[GLLB-SC] CdI2, isolated sheet, -1% in-plane biaxial strain: CBM effective mass = 0.48 m_e
[DFT (LDA)] YIn2GaN4 in Cm: CBM effective mass = 0.10 m_e
[RPBE] Al2TaNbS8 in C2, -1.5% biaxial strain in the (001) plane: CBM effective mass = 0.77 m_e
[DFT (PBEsol)] LiBiZr2O6 in C2/m (remark: doubtful): CBM effective mass = 0.78 m_e